Computed values

Task: estimate the r2SCAN result for ruthenium silicide (Ru2Si) [Pnma, no. 62].
Answer: volume 13.0 Å³/atom

Q: What does r2SCAN give for a (110) slab of rubidium potassium manganese fluoride (RbKMnF6) [F-43m, no. 216] (film 5.9 angstroms in thickness)?
A: The magnetic moment is 0.33 μB/atom.

Task: estimate the PBEsol result for Ni3PdCu2Sn2 intermetallic [Pn-3m, no. 224].
Answer: volume 13.5 Å³/atom

Q: What does MACE-MPA-0 (machine-learned potential) give for the Ni_Al^{0} defect (next to 9 Al and 3 Ni) in NiCuAl2 intermetallic [Cm, no. 8] (pure-element reservoirs, 36-atom supercell)?
A: The formation energy is -0.33 eV.

Task: estimate the rigid-ion Morse (force field) result for Mn2Sn3O8 [C2/m].
Answer: shear modulus (Hill average) 39.81 GPa, Young's modulus (Hill average) 106.4 GPa, Poisson's ratio (Hill average) 0.336, longitudinal speed of sound in a polycrystal 5.282 km/s, transverse speed of sound in a polycrystal 2.626 km/s and elastic Debye temperature 371.8 K

Q: What does PBEsol give for VAu8 intermetallic [I4/mmm, no. 139] (remark: not the ground state; without LO-TO splitting)?
A: The highest zone-center phonon is 186 cm-1.

Q: What does r²SCAN+SOC give for a (100) slab of Ti2Pd2In intermetallic [P4/mbm, no. 127] (film 14.7 angstroms in thickness)?
A: The density of states within about 0.2 eV of the Fermi level is 0.915 states/eV per atom.

Q: What does r2SCAN give for Zn4Cd6Se2TeS7 [Pm, no. 6] (remark: doubtful: it includes the strain energy of another functional's geometry)?
A: The energy of mixing from Cd3Zn2SeTe4 and Cd3Zn2SeS4 in the R3m structure is 28.55 meV/atom.

Q: What does rev-vdW-DF2 give for a (101) slab of BaSc4Al5 intermetallic [P4/mmm, no. 123] (film 13.6 angstroms in thickness)?
A: The work function is 3.37 eV.

Task: estimate the MS1 result for SrSO2 [Aea2, no. 41].
Answer: formation energy -1.98 eV/atom

Task: estimate the rVV10 result for BiTeSe4 [P-1, no. 2].
Answer: density of states within about 0.2 eV of the Fermi level 0.557 states/eV per atom

Q: What does PBEsol give for magnesium cadmium zinc oxide (MgCdZn4O6) [C2/m, no. 12]?
A: The formation energy is -1.54 eV/atom.

Task: estimate the LDA result for the V_Sr^{0} defect in Fe2SrPAs [I4mm, no. 107] (25-atom simulation cell).
Answer: density of states within about 0.4 eV of the Fermi level 0.792 states/eV per atom

Q: What does PBEsol give for Fe5Pt4Pd intermetallic [P4/mmm, no. 123]?
A: The density of states within about 0.2 eV of the Fermi level is 0.645 states/eV per atom, the spin polarisation near the Fermi level is -38.66 %, the shear modulus (Hill average) is 108.2 GPa, the Young's modulus (Hill average) is 279.9 GPa, the elastic constant C11 is 420.7 GPa and the elastic constant C12 is 88.17 GPa.

Q: What does r²SCAN+SOC give for the Cl_Zr^{0} defect in a sheet of zirconium chloride (ZrCl) (36-atom cell, Zr-rich growth conditions) (remark: doubtful: it includes the strain energy of another functional's geometry)?
A: The formation energy is 3.12 eV.

Q: What does HSE06 give for a (001) slab of monoclinic GeO2 (film 4.4 angstroms in thickness)?
A: The calculated smallest direct gap is 3.511 eV.
Measurements on bulk GeO2 (rutile, P42/mnm) find a band gap of 4.68 eV.